W5Si3 (I4/mcm), W5Si3-type, (110)[001] shear, other stress components relaxed by r²SCAN -> strain energy (at 1.4% shear strain) 1.0 meV/atom, strain energy (at 3.5% shear strain) 6.2 meV/atom, strain energy (at 7% shear strain) 24.6 meV/atom, strain energy (at 10.5% shear strain) 54.0 meV/atom, strain energy (at 14% shear strain) 92.5 meV/atom, strain energy (at 17.5% shear strain) 136.1 meV/atom
Mo3Si (Pm-3n), Cr3Si-type, (001)[110] shear, other stress components relaxed by r²SCAN -> strain energy (at 1.4% shear strain) 1.1 meV/atom, strain energy (at 3.5% shear strain) 6.6 meV/atom, strain energy (at 7% shear strain) 26.4 meV/atom, strain energy (at 10.5% shear strain) 59.0 meV/atom, strain energy (at 14% shear strain) 103.4 meV/atom, strain energy (at 17.5% shear strain) 158.0 meV/atom
CuI (F-43m), in tension along [110], other stresses relaxed by r²SCAN -> strain energy (at 15% tensile strain) 64.9 meV/atom
Ni (Fm-3m), in shear on (110) along [001], other stresses relaxed by PBEsol (remark: past the first instability in PBEsol) -> strain energy (at 17.5% shear strain) 139.2 meV/atom, strain energy (at 21% shear strain) 194.7 meV/atom, strain energy (at 24.5% shear strain) 256.2 meV/atom, strain energy (at 28% shear strain) 321.3 meV/atom, strain energy (at 30% shear strain) 357.0 meV/atom, strain energy (at 31.5% shear strain) 381.2 meV/atom